First-principles data

orthorhombic CuSn4 (No. 68), (110) surface plane, 8.3 Å slab; PBEsol; nearest-neighbor distance averaged over all atoms: 2.653 Å; film thickness (nucleus to nucleus): 7.110 Å; shortest interatomic distance: 2.628 Å
GaAlAs2 (P3m1), (11-20) surface, 10.0 Å film; PBEsol; ionisation energy: 5.31 eV